crystal; symmetry; theory; incompressibility [GPa]
Hg3ZnS4; Amm2; MACE-MPA-0 (machine-learned potential); 52